With GGA-PBEsol, we obtain for rhombohedral GaCuGe2O6 (R3) (fixed CuGaSn2O6 cell) a near-Fermi-level density of states (DOS, window half-width ≈ 0.2 eV) of 0.722 states/eV per atom.

Calculations on ZrIrAuIn (F-43m) with SCAN yield a near-Fermi-level density of states (DOS, window half-width ≈ 0.2 eV) of 0.559 states/eV per atom and an average vF of 5.357 10⁵ m/s.

With r²SCAN, we obtain for TiRh2Ge2 (I4/mmm) (+3% biaxial strain in the (001) plane) a near-Fermi-level density of states (DOS, window half-width ≈ 0.2 eV) of 0.678 states/eV per atom, a strain energy per atom of 21.89 meV/atom and an average in-plane normal stress (+ tensile, − compressive) of 6.855 GPa.

Calculations on orthorhombic Ir4CaSrGe4 (Cmmm) (+1.5% (001) biaxial strain) with BEEF-vdW yield a near-Fermi-level density of states (DOS, window half-width ≈ 0.2 eV) of 0.281 states/eV per atom, a strain energy per atom of 5.270 meV/atom and an average in-plane normal stress (+ tensile, − compressive) of 2.996 GPa.

With vdW-DF-C09, we obtain for 1T-PdSe2 (at p = 2 GPa) a near-Fermi-level density of states (DOS, window half-width ≈ 0.2 eV) of 0.426 states/eV per atom and an average vF of 5.888 10⁵ m/s.

Calculations on tetragonal Ga4Ni2Y (I4/mmm) with r²SCAN yield a near-Fermi-level density of states (DOS, window half-width ≈ 0.2 eV) of 0.485 states/eV per atom.

With optB88-vdW, we obtain for tetragonal MoHf2 (I4/mmm) a near-Fermi-level density of states (DOS, window half-width ≈ 0.2 eV) of 1.427 states/eV per atom and an average vF of 3.195 10⁵ m/s.

Calculations on Heusler Ni2MnSb with MS2 yield a near-Fermi-level density of states (DOS, window half-width ≈ 0.2 eV) of 0.522 states/eV per atom, an average vF of 4.885 10⁵ m/s, a spin polarisation in the vicinity of the Fermi level of -10.73 % and a maximum site-projected spin moment of 3.627 μ_B.

With GGA-PBEsol, we obtain for cubic NiVSb (F-43m) (at p = 2.5 GPa) a near-Fermi-level density of states (DOS, window half-width ≈ 0.2 eV) of 0.996 states/eV per atom, an average vF of 1.173 10⁵ m/s, a spin polarisation in the vicinity of the Fermi level of 85.38 % and a maximum site-projected spin moment of 1.716 μ_B.

With HSE, we obtain for trigonal Pd2Pt3 (P-3m1) a near-Fermi-level density of states (DOS, window half-width ≈ 0.2 eV) of 1.180 states/eV per atom, a modulus of rigidity (Hill average) of 39.43 GPa, a Hill-averaged Young's modulus of 112.0 GPa, an elastic stiffness coefficient c11 of 357.8 GPa, an elastic stiffness coefficient c12 of 215.3 GPa and an elastic stiffness coefficient c13 of 168.9 GPa.

With r²SCAN, we obtain for YAg2Al (P63/mmc) a near-Fermi-level density of states (DOS, window half-width ≈ 0.2 eV) of 0.521 states/eV per atom.

With HISS, we obtain for tetragonal NiHfSi (P4/nmm) a near-Fermi-level density of states (DOS, window half-width ≈ 0.2 eV) of 0.304 states/eV per atom, a modulus of rigidity (Hill average) of 100.9 GPa, a Hill-averaged Young's modulus of 254.6 GPa, an elastic stiffness coefficient c11 of 280.2 GPa, an elastic stiffness coefficient c12 of 95.55 GPa and an elastic stiffness coefficient c13 of 130.8 GPa.

With OFR2, we obtain for orthorhombic LiAuCa (Imm2) a near-Fermi-level density of states (DOS, window half-width ≈ 0.2 eV) of 0.475 states/eV per atom.

With r²SCAN, we obtain for Zr6PtSb2 (P-62m) a near-Fermi-level density of states (DOS, window half-width ≈ 0.2 eV) of 0.625 states/eV per atom.

Calculations on tetragonal ZnPt2Hf (P4/mmm) with LDA yield a near-Fermi-level density of states (DOS, window half-width ≈ 0.2 eV) of 0.565 states/eV per atom.

Calculations on tetragonal PdMoTiHf (P4mm) with vdW-DF3-opt2 yield a near-Fermi-level density of states (DOS, window half-width ≈ 0.2 eV) of 0.653 states/eV per atom and an average vF of 3.645 10⁵ m/s.

Calculations on tetragonal Pb2Cu2Zr (I4/mmm) (fixed ZrCu2Ge2 cell) with GGA-PBEsol yield a near-Fermi-level density of states (DOS, window half-width ≈ 0.2 eV) of 0.349 states/eV per atom.

With mBEEF, we obtain for rhombohedral Sn5C3 (R3m) a near-Fermi-level density of states (DOS, window half-width ≈ 0.2 eV) of 0.200 states/eV per atom.

With LDA, we obtain for orthorhombic Co2C (Pnnm) (-1.2% axial strain in the [100] direction) a near-Fermi-level density of states (DOS, window half-width ≈ 0.2 eV) of 0.915 states/eV per atom.

Calculations on hexagonal Sc4C2SbAs (P-6m2) with optB88-vdW yield a near-Fermi-level density of states (DOS, window half-width ≈ 0.2 eV) of 0.316 states/eV per atom.

Calculations on hexagonal InYCu (P63/mmc) with GGA-PBEsol yield a near-Fermi-level density of states (DOS, window half-width ≈ 0.2 eV) of 0.645 states/eV per atom, a modulus of rigidity (Hill average) of 43.59 GPa, a Hill-averaged Young's modulus of 110.6 GPa, a Hill-averaged Poisson ratio of 0.268, a polycrystalline longitudinal sound velocity of 4.403 km s⁻¹ and a transverse elastic wave velocity in the polycrystal of 2.478 km s⁻¹.

Calculations on cubic GaCu2Zr (Fm-3m) with r²SCAN+rVV10+SOC yield a near-Fermi-level density of states (DOS, window half-width ≈ 0.2 eV) of 0.276 states/eV per atom and an average vF of 8.000 10⁵ m/s.

Calculations on Ti2Pt2Au2InAl (P-4m2) with vdW-DF2 yield a near-Fermi-level density of states (DOS, window half-width ≈ 0.2 eV) of 0.659 states/eV per atom.

With BLYP, we obtain for tetragonal Mo7Ta (P4/mmm) a near-Fermi-level density of states (DOS, window half-width ≈ 0.2 eV) of 0.579 states/eV per atom.

With GGA-PBEsol, we obtain for tetragonal Al3Fe2Ca (P4/mmm) (remark: doubtful: it relaxed to a cell whose proportions differ from the given one's by over 8%) a near-Fermi-level density of states (DOS, window half-width ≈ 0.2 eV) of 0.905 states/eV per atom, a spin polarisation in the vicinity of the Fermi level of -55.77 % and a maximum site-projected spin moment of 0.580 μ_B.

Calculations on cubic CuRh2Si (Fm-3m) with HSE yield a near-Fermi-level density of states (DOS, window half-width ≈ 0.2 eV) of 0.255 states/eV per atom and an average vF of 7.994 10⁵ m/s.

With WC, we obtain for orthorhombic Cd3S2Se (Immm) a near-Fermi-level density of states (DOS, window half-width ≈ 0.2 eV) of 0.175 states/eV per atom.

With LDA, we obtain for hexagonal CuLuSi (P63mc) (+1% (0001) biaxial strain) a near-Fermi-level density of states (DOS, window half-width ≈ 0.2 eV) of 0.167 states/eV per atom, a strain energy per atom of 2.242 meV/atom and an average in-plane normal stress (+ tensile, − compressive) of 2.397 GPa.

With LDA, we obtain for tetragonal Ag5YSb (P4/mmm) a near-Fermi-level density of states (DOS, window half-width ≈ 0.2 eV) of 0.513 states/eV per atom.

Calculations on FeRhCoSi (F-43m) (-1% uniaxial strain along [001]) with GGA-PBEsol yield a near-Fermi-level density of states (DOS, window half-width ≈ 0.2 eV) of 1.377 states/eV per atom, an average vF of 2.016 10⁵ m/s, a spin polarisation in the vicinity of the Fermi level of -70.41 %, a maximum site-projected spin moment of 2.838 μ_B, a strain energy per atom of -0.306 meV/atom and a uniaxial stress (+ tensile, − compressive) of 0.404 GPa.

With optB88-vdW, we obtain for MnCo5 (P-62m) (remark: doubtful) a near-Fermi-level density of states (DOS, window half-width ≈ 0.2 eV) of 1.262 states/eV per atom, a spin polarisation in the vicinity of the Fermi level of -15.95 % and a maximum site-projected spin moment of 1.890 μ_B.

Calculations on FeSi-type BeAu with HSE12 (remark: doubtful: the k-mesh, or the interpolation on it, may be too coarse) yield a near-Fermi-level density of states (DOS, window half-width ≈ 0.2 eV) of 0.195 states/eV per atom.